Calculated properties

When Sc on Si's site in α-quartz SiO2 (P3221) (charge 0, spin 1/2, about C1 symmetry, nucleus: Sc with 4 O at 1.89 to 2.11 Å, part of the defect, 2.11 Å from the atom with the most spin) is calculated with DD-PBE0 on HSE06 geometries (remark: HSE06, which gave the structure, may spread the hole too far), the net unpaired spin inside the atomic Voronoi polyhedron is -0.011 electrons. When a fluorine dopant on a carbon site adjacent to a phosphorus dopant on a silicon site in 4H-silicon carbide (4H polytype, charge +1, spin 1/2, on the hexagonal site of Si and the quasi-cubic site of C, about C1 symmetry, nucleus: C with 4 Si at 1.88 to 1.89 Å, 1.88 Å from the atom with the most spin) is calculated with r2SCAN on HSE06 geometries, the net unpaired spin inside the atomic Voronoi polyhedron is 0.034 electrons. We ran PBEsol on HSE06 geometries on B on Si's site next to Ga on Si's site in diamond cubic Si (Fd-3m) (charge -1, spin 1/2, about C3v symmetry, nucleus: Si with 4 Si at 2.36 to 2.40 Å, 3.63 Å from the atom with the most spin, mean of 3 alike) (remark: probably depends on the cell's size) and found that its net unpaired spin inside the atomic Voronoi polyhedron is 0.030 electrons. When a vacancy of As next to a vacancy of Ga in zinc-blende GaAs (F-43m) (charge +1, spin 1/2, about Cs symmetry, nucleus: Ga with 4 As at 2.44 to 2.50 Å, 5.91 Å from the atom with the most spin, mean of 2 alike) is calculated with PBEsol on HSE06 geometries (remark: sensitive to the k-mesh), the net unpaired spin inside the atomic Voronoi polyhedron is 0.021 electrons. When an indium–phosphorus divacancy in zinc-blende indium(III) phosphide (charge -1, spin 1/2, about C3v symmetry, nucleus: In with 4 P at 2.55 to 2.58 Å, 4.06 Å from the atom with the most spin, mean of 3 alike) is calculated with HSE06 (remark: this charge is never the stable one), the net unpaired spin inside the atomic Voronoi polyhedron is 0.009 electrons, the s-orbital spin population in the atom's PAW sphere is 0.002 electrons, the p-orbital spin population in the atom's PAW sphere is 0.005 electrons and the d-orbital spin population in the atom's PAW sphere is 0.002 electrons. We ran PBEsol on HSE06 geometries on a hydrogen interstitial adjacent to an oxygen interstitial in beta-silicon nitride (charge 0, spin 1/2, about C1 symmetry, nucleus: Si with 4 N at 1.72 to 1.76 Å, 2.82 Å from the atom with the most spin) (remark: this charge is never the stable one) and found that its net unpaired spin inside the atomic Voronoi polyhedron is 0.003 electrons. When a boron dopant on a silicon site adjacent to a vacancy on the silicon sublattice in zinc-blende Si$_{0.5}$Ge$_{0.5}$ (F$\bar{4}$3m) (an ordered alloy, charge 0, spin 1/2, about Cs symmetry, nucleus: Si with 4 Ge at 2.40 to 2.41 Å, 2.41 Å from the atom with the most spin, mean of 2 alike) is calculated with PBEsol on HSE06 geometries, the net unpaired spin inside the atomic Voronoi polyhedron is 0.042 electrons. When a cobalt dopant on a hafnium site in monoclinic hafnia (charge +1, spin 1, about C1 symmetry, nucleus: Co with 6 O at 1.83 to 2.06 Å, part of the defect and with the most spin) is calculated with PBEsol on HSE06 geometries (remark: a lower, rearranged state exists; the ground state is unsure; another electronic state than HSE06's), the net unpaired spin inside the atomic Voronoi polyhedron is 1.083 electrons. When an oxygen–zirconium divacancy in ordered Hf$_{0.5}$Zr$_{0.5}$O$_2$ (Pc) (polar orthorhombic phase, Hf and Zr in alternate (001) planes, charge -3, spin 1/2, on the O site with 1 Hf and 2 Zr at a mean 2.11 Å, about C1 symmetry, nucleus: Hf with 6 O at 2.02 to 2.22 Å, 3.53 Å from the atom with the most spin) is calculated with r2SCAN on HSE06 geometries, the net unpaired spin inside the atomic Voronoi polyhedron is 0.292 electrons. We ran PBEsol on HSE06 geometries on a nitrogen–silicon divacancy in sinoite (disilicon dinitride oxide) (charge 0, spin 1/2, about C1 symmetry, nucleus: Si with 1 O at 1.62 Å and 3 N at 1.72 to 1.74 Å, 4.26 Å from the atom with the most spin) and found that its net unpaired spin inside the atomic Voronoi polyhedron is 0.000 electrons.